| Formula | Space group | System | Method | Minimum optical phonon frequency ω_min at the Γ point (imaginary modes negative) [cm-1] |
|---|---|---|---|---|
| CdI2-type MgI2 | - | - | r²SCAN+rVV10 | 66.61 |
| ZrW2MoC4 | C2/m | - | MACE-MPA-0 (machine-learned potential) | -63.49 |
| C23H11F5O2S2 | P-1 | at 0.5 GPa | rVV10 | 37.82 |
| MgIn2GeN4 | I-42m | - | PBEsol | 138.1 |
| tetragonal ordered Sr2.5Ca0.5Cd2 | P4/mmm | - | PET-OMat-S (machine-learned potential) | 26.48 |
| tetragonal La3Ni2C6 | I4/mmm | - | PBEsol | -487.2 |
| rhombohedral SrCa2Tl4O9 | R32 | - | MACE-MPA-0+D3(BJ) (machine-learned potential) | -79.58 |
| monoclinic InSb3STe5 | Cm | - | rVV10 | 31.51 |
| orthorhombic LaScPtFeZn4 | Amm2 | - | PET-OMat-S (machine-learned potential) | 63.97 |
| trigonal RuIr2Si2 | P-3m1 | - | PET-OMat-S (machine-learned potential) | 112.6 |
| Ba2In2P2O | I4/mmm | - | MACE-MPA-0 (machine-learned potential) | -61.30 |
| RbTlRuF6 | F-43m | - | SevenNet-l3i5 (machine-learned potential) | -59.86 |
| Y2S2Te | I4/mmm | - | MACE-MPA-0 (machine-learned potential) | -81.52 |
| HgZnSSe | R3m | - | LDA | 36.23 |
| hexagonal MnAl2Ge | P6_3/mmc | - | MACE-MPA-0 (machine-learned potential) | 96.48 |
| cubic ZrCu4Zn | F-43m | - | PBEsol | 99.40 |